Calculated properties

Within transition-state theory on r2SCAN+rVV10, the reaction SiH3* → SiH2* + H* (decomposition of an adsorbed fragment; the group's H moves to a surface Si atom that is three or more bonds from its site, and its Si atom bonds to a surface Si atom that is two bonds from its site) at the two atoms of one dimer (Si-SiH3 and Si-H) on otherwise clean Si(001)-2×1 with one P atom substituted at the nearest equivalent top-layer site that is not bonded to the site (2.36 nm² slab cell) (remark: this method missed its lab check on barriers; a bare dimer is flat rather than buckled in some state) is found to have a log10 of the rate constant of crossing the barrier in s⁻¹ (400 °C) of 6.1, a log10 of the rate constant of crossing the barrier in s⁻¹ (600 °C) of 7.6, a log10 of the rate constant of crossing the barrier in s⁻¹ (800 °C) of 8.5 and a log10 of the rate constant of crossing the barrier in s⁻¹ (1000 °C) of 9.2.

Within transition-state theory on HSE06-D3(BJ)//r2SCAN+rVV10 with a ωB97M-V cluster correction, the reaction N-H* + SiHCl3 → N-SiCl3* + H2 (first ligand exchange) on β-Si₃N₄(0001) functionalized with 6.0 NH₂ and 6.0 NH per square nanometer (periodic cell with a 1.50 nm² cross section) (remark: r2SCAN+rVV10 missed its lab check on barriers) is found to have a log10 of the rate constant of crossing the barrier in s⁻¹ (from the adsorbed state, 300 °C) of -0.2 and a log10 of the rate constant of crossing the barrier in s⁻¹ (from the adsorbed state, 400 °C) of 1.6.

Within transition-state theory on r2SCAN+rVV10, the etch step (*O)3SiCl + HCl(g) + H2O(g) → (*O)2SiCl2 + *OH + H2O(g) (HCl breaking the Si-O back bond, with H2O as the proton's relay) on amorphous SiO2 with 4.1 OH per nm² (at the Si that starts bonded to O at 1.60, O at 1.62, O at 1.64 and Cl at 2.04 Å, whose 1.64 Å bond breaks, 1.45 nm² cell) (remark: this method missed its lab check on barriers; one patch of a glass that a learned potential made; one site of one small amorphous model; the reference surface relaxed to a lower form; the surface is metastable, as it has a lower form) is found to have a log10 of the rate constant of crossing the barrier in s⁻¹ (from the adsorbed state, 25 °C) of -7.9, a log10 of the rate constant of crossing the barrier in s⁻¹ (from the adsorbed state, 250 °C) of 0.4 and a log10 of the rate constant of crossing the barrier in s⁻¹ (from the adsorbed state, 600 °C) of 4.8.

Within transition-state theory on r2SCAN+rVV10, the reaction Si2H6(g) → SiH3* + SiH3* (dissociative adsorption; the two halves go to the two atoms of one dimer) at whichever two nearby dimer atoms give the lowest path (bare Si and bare Si) on clean Si(001)-2×1 (2.36 nm² cell) (remark: this method missed its lab check on barriers; a lower path may exist) is found to have a log10 of the rate constant of crossing the barrier in s⁻¹ (from the adsorbed state, 800 °C) of 9.5 and a log10 of the rate constant of crossing the barrier in s⁻¹ (from the adsorbed state, 1000 °C) of 10.0.

The etch step *Co + *I → CoI(g) (the Co is an adatom, and takes I from the terrace) on Co(0001) with a terrace I coverage of 1.2 nm⁻² (lateral cell area of 0.84 nm²) was studied in transition-state theory on r2SCAN+rVV10 (remark: not checked against measurements; a higher saddle may lie on the way; the products lie above the transition state), where its log10 of the rate constant of crossing the barrier in s⁻¹ (25 °C) equals 9.8, its log10 of the rate constant of crossing the barrier in s⁻¹ (250 °C) equals 10.9 and its log10 of the rate constant of crossing the barrier in s⁻¹ (600 °C) equals 11.6.

Within transition-state theory on RPBE//r2SCAN+rVV10, the reaction NH2* + H* → NH3(g) (recombinative desorption) at two neighbouring top atoms (Ga-NH2 and Ga-H) on strained H/GaN(0001) (ε∥ = +3.0%, H-covered away from the active site) (75% H coverage of the top-layer atoms, lateral cell area 1.11 nm²) (remark: r2SCAN+rVV10 missed its lab check on barriers; the products lie above the transition state) is found to have a log10 of the rate constant of crossing the barrier in s⁻¹ (700 °C) of 6.8, a log10 of the rate constant of crossing the barrier in s⁻¹ (900 °C) of 7.8 and a log10 of the rate constant of crossing the barrier in s⁻¹ (1100 °C) of 8.5.

The etch step (*Ge)GeF3 + HF(g) + H2O(g) → *GeH + GeF4(g) + H2O(g) (HF breaking the last Ge-Ge back bond, with H2O as the proton's relay; once the site has reacted with 2 HF) on Si0.5Ge0.5(100)-(2×1), with one H on each dimer atom (1.22 nm² cell) was studied in transition-state theory on RPBE//r2SCAN+rVV10 (remark: r2SCAN+rVV10 missed its lab check on barriers; one random arrangement of the alloy), where its log10 of the rate constant of crossing the barrier in s⁻¹ (from the adsorbed state, 25 °C) equals -27.0.

The ligand transfer F* + Si(CH3)4 → CH3* + SiF(CH3)3, which hands CH3 to a top Al atom (originally bonded to 2 O and 2 F) on fluorinated α-Al₂O₃(0001), θ(F) = 10.2 nm⁻² (lateral cell area of 1.37 nm²) was studied in transition-state theory on r2SCAN+rVV10 (remark: this method missed its lab check on barriers; a higher saddle may lie on the way; the starting site has a lower form), where its log10 of the rate constant of crossing the barrier in s⁻¹ (from the adsorbed state, 150 °C) equals 0.3, its log10 of the rate constant of crossing the barrier in s⁻¹ (from the adsorbed state, 250 °C) equals 2.6 and its log10 of the rate constant of crossing the barrier in s⁻¹ (from the adsorbed state, 350 °C) equals 4.1.